{"compound": "β-Ga2O3 (space group C2/m) doped with 3.2×10²¹ cm⁻³ P (8.33% substitution on the Ga sublattice)", "system": "periodic array of neutral dopants, site beside 4 O, at the undoped r2SCAN lattice, site symmetry m, no spin-orbit coupling", "method": "TASK on r2SCAN geometries", "remark": "not checked against measurements; another form is close in energy, and other methods may prefer it", "doped-to-undoped conduction band velocity ratio at the filling level for one electron per dopant, corrected for supercell band folding": 0.92, "unfolded conduction band (CB) weight at the Fermi level for an electron density equal to the dopant density [%]": 81, "phosphorus admixture in the conduction band at the level reached if each dopant gave one electron [%]": 2.9, "replaced-atom character of the undoped conduction band at the energy corresponding to a filling of one electron per dopant [%]": 4.0}